Calculated properties

Compound	Symmetry	Functional	Index of refraction	Birefringence	expt.
KSnF3	R3c	r2SCAN, of the electrons alone, at long wavelengths	1.572	0.012	-
Ca2ZnP2	Pmmn	r2SCAN, of the electrons alone, at long wavelengths	2.963	0.190	-
Na5CuOTe2	P4mm, no. 99	r2SCAN, of the electrons alone, at long wavelengths	1.943	0.111	-
FeP4	C2/c, no. 15	r2SCAN, of the electrons alone	4.009	0.349	-
NaN3	P-6m2	r2SCAN, of the electrons alone, at long wavelengths	1.514	0.408	NaN3 (R-3m): refractive index = 1.38 (in the basal plane), size of the birefringence = 0.36 (at 589 nm)
NaTi2N3	P-3m1, no. 164	PBEsol, of the electrons alone, at long wavelengths	3.344	1.434	-
Sr7ClF13	P-6, no. 174	r2SCAN, of the electrons alone, at long wavelengths	1.539	0.001	-
Y2Ti3MoO12	P2_1/c, no. 14	r2SCAN, of the electrons alone, at long wavelengths	2.390	0.228	-
CsAgZrSe3	Cmcm, no. 63	r2SCAN, of the electrons alone	2.851	0.924	-
AgInGeS4	I-4, no. 82	r2SCAN, of the electrons alone	2.467	0.018	-
Rb2GeCl2F4	I4/mmm	r2SCAN, of the electrons alone, at long wavelengths	1.510	0.055	-
LuRhF6	R-3, no. 148	r2SCAN, of the electrons alone, at long wavelengths	1.625	0.043	-
Li5NCl2	R-3m, no. 166	r2SCAN, of the electrons alone, at long wavelengths	1.839	0.022	-
Sr2ZrGeO6	I4/m	r2SCAN, of the electrons alone, at long wavelengths	2.025	0.008	-
Sr2HfZrO6	P2_1/m, no. 11	r2SCAN, of the electrons alone, at long wavelengths	2.041	0.009	-
K2Nb2Si3O12	P-6	r2SCAN, of the electrons alone, at long wavelengths	1.674	0.251	-
LiAsF6	R-3, no. 148	r2SCAN, of the electrons alone	1.412	0.000	-
K2LiVO4	I-4, no. 82	r2SCAN, of the electrons alone, at long wavelengths	1.681	0.015	-
BaTa2O3(AsO4)2	R32, no. 155	r2SCAN, of the electrons alone, at long wavelengths	1.916	0.064	-
Rb4Ta3SbO12	C2, no. 5	r2SCAN, of the electrons alone, at long wavelengths	1.827	0.121	-
BaThO3	Pnma, no. 62	r2SCAN, of the electrons alone, at long wavelengths	2.000	0.023	-
Lu2O(CO3)2	P4_2/m, no. 84	r2SCAN, of the electrons alone, at long wavelengths	1.628	0.026	-
RbCaIrH6	P6_3mc, no. 186	r2SCAN, of the electrons alone, at long wavelengths	1.817	0.141	-
NbVO5	Pna21	r2SCAN, of the electrons alone, at long wavelengths	2.196	0.043	-